Within HSE06 on r2SCAN geometries, an In atom (with a share of the trapped electrons; neighbours O at 2.16, 2.19 and 2.30 Å; nearest metal In at 2.90 Å; 3.25 Å from the defect) at an O vacancy holding one H (charge -1; as H on metal; the missing O was bonded to 2 In and 1 Ga; nearest metals Ga at 1.8 Å, In at 2.2 Å, Zn at 2.7 Å, Ga at 3.0 Å and In at 3.2 Å) in amorphous InGaZnO4 with a low mass density of 4.75 g cm⁻³ (remark: such values missed their lab check, which had only other elements; a learned potential made the glass; it may ionize in a larger cell; metals trap two of the electrons, and in HSE06 such forms are almost never as stable as charge +1) is found to have a C_Q (e²qQ/h) of ¹¹⁵In of -347 MHz and a quadrupolar asymmetry parameter η_Q of 0.27.